First-principles data

At the RPBE//rev-vdW-DF2 level, the elementary step AlH(CH3)2Br* + TiBr3* → Al(CH3)2Br* + TiHBr3* on Al-terminated Al3Ti(110) (remark: this method puts whole depositions too far uphill; the program warned about an electronic state; an adsorbate has partly split) shows a ΔE of reaction with adsorbates at infinite separation of -0.27 eV.

At the r²SCAN+rVV10 level, the reaction Mo(CO)6 → Mo(CO)5* + CO* at a full inhibitor layer of 2,2,6,6-tetramethyl-3,5-heptanedione (enol) (bound by Hthd → C11H19O2* + ½ H2; 1.3 per nm²) on clean Mo(110) (cell footprint 1.54 nm²) (remark: not checked against measurements) shows an energy change of reaction from isolated reactants to adsorbed products of -4.76 eV.

At the RPBE//rev-vdW-DF2 level, the dissociation of adsorbed CH2NH into adsorbed CH2N and H on the Al/Ni-terminated NiAl(110) surface (remark: not checked against measurements) shows a ΔE of reaction with adsorbates at infinite separation of -0.25 eV.

According to r²SCAN+rVV10//rev-vdW-DF2, the elementary step SiH2Cl2* + * → SiH2Cl* + Cl* on CoSi2(111) with Si termination (remark: not checked against measurements) has a ΔE of reaction with adsorbates at infinite separation of -0.97 eV.